{"formula": "Er1 O6 Rh1 Sr3", "sg": "R-3c, rhombohedral", "xc": "r2SCAN", "field gradient Vzz (Sr) [×10²¹ V/m²]": 4.37, "field gradient's asymmetry (Sr)": 0.31, "quadrupole coupling size (Sr) [MHz]": 32.2, "highest NQR line (Sr) [MHz]": 5.33, "field gradient Vzz (Rh) [×10²¹ V/m²]": 3.08, "field gradient's asymmetry (Rh)": 0.00}
{"formula": "Ag2 Sb1 Te5", "sg": "P-1, triclinic", "xc": "r2SCAN+rVV10", "elastic constant (C44) [GPa]": 14.7, "elastic constant (C55) [GPa]": 4.4, "elastic constant (C66) [GPa]": 4.5, "elastic constant (C14) [GPa]": 0.0, "elastic constant (C15) [GPa]": 0.1, "elastic constant (C16) [GPa]": -0.1}